Calculated properties

Formula	System	Method	Remark	Electric quadrupole coupling constant C_Q of the O-17 nucleus [MHz]
amorphous InGaZnO4	O atom (bonded to 2 In, 1 Ga and 1 Zn; 3.68 Å from the defect) at interstitial H (charge -1; as H on metal; nearest metals Zn at 1.7 Å, Ga at 1.9 Å, In at 3.0 Å, In at 3.3 Å and Zn at 3.4 Å)	LAK on r2SCAN geometries	such values missed their lab check; a learned potential made the glass; usually not the lowest form at this charge	3.06